Simulation summary

alpha-V₂Zn₂O₇, fixed Ni₂V₂O₇ cell; r2SCAN; calculated smallest direct gap 2.858 eV
monoclinic C₅H₅FIN (P2₁/m); r2SCAN+D3(BJ); calculated smallest direct gap 2.321 eV
orthorhombic In₃AlRh₂Ir₂Fe₄Hf₄ (Fmm2); HSE12s (remark: doubtful); calculated smallest direct gap 0.935 eV
SnS2O8 (C2/m), at 2 GPa; DD-RSH-CAM; calculated smallest direct gap 7.251 eV
rhombohedral Pb₂TlKBr₆ (R3); AM05; calculated smallest direct gap 2.436 eV
trigonal Al₄Ga₂P₅As (P3m1), -4.5% biaxial strain in (0001), no Poisson relaxation; DD-RSH-CAM; calculated smallest direct gap 2.845 eV; median energy of the optical transitions 5.817 eV
rhombohedral ZnHgPb₂S₄ (R3m); r2SCAN; calculated smallest direct gap 1.502 eV
monoclinic ScBN₂ (C2/m), +2% strain applied along the [100] axis; r2SCAN (remark: doubtful: the gap is so narrow that the bands may be crossed or inverted); calculated smallest direct gap 0.063 eV
orthorhombic GeSiO₄ (Fdd2), +3% strain applied along the [001] axis; HSE06; calculated smallest direct gap 6.335 eV
orthorhombic In₂Sc₃N₅ (Immm), +3% isotropic strain within the (100) plane; LDA (VWN); calculated smallest direct gap 0.700 eV
Zn6STe5 (P3m1), -3% biaxial strain in the (10-10) plane; GW (G0W0@PBEsol); calculated smallest direct gap 1.255 eV
In2Ga3Al3As8 (P3m1), P3m1 order with 30% unlike pairs; PBEsol (remark: doubtful: the gap is so narrow that the bands may be crossed or inverted); calculated smallest direct gap 0.093 eV
tetragonal Zr₃Ca₄O₁₀ (I4/mmm); r2SCAN; calculated smallest direct gap 4.020 eV
trigonal AgK₂F₃ (P-3m1); PBEsol0; calculated smallest direct gap 4.705 eV
BaBi2Al2O7 (R32), -3% uniaxial strain along [0001]; M06-2X; calculated smallest direct gap 7.519 eV
LiNbO3-type SnZnO₃; GLLB-SC; calculated smallest direct gap 3.249 eV; vs lab value: band gap = 3.4 eV
rhombohedral In₂KCsF₆ (R3); HSE06; calculated smallest direct gap 4.373 eV
orthorhombic La₂BaO₄ (Cmcm); evGW0@r2SCAN; calculated smallest direct gap 4.193 eV
trigonal SnMg₂S₂Te (P3m1); HSE06; calculated smallest direct gap 2.003 eV
Cs2Hg2Br2I3Cl (Pm), -0.8% uniaxial strain along [001]; evGW0@r2SCAN; calculated smallest direct gap 4.277 eV
Sr2AlNbO6 (P4/mmm), -2% uniaxial strain along [001]; HSE12; calculated smallest direct gap 2.833 eV
orthorhombic Hf₂InYO₇ (Imma); BLYP; calculated smallest direct gap 1.284 eV
monoclinic C₆H₁₄N₄O₆ (P2₁/c), +3% isotropic strain within the (100) plane; r2SCAN+D4; calculated smallest direct gap 3.582 eV
triclinic C₆H₁₆O₁₄ (P-1), external pressure of 2 GPa; HSE06+D3; calculated smallest direct gap 7.342 eV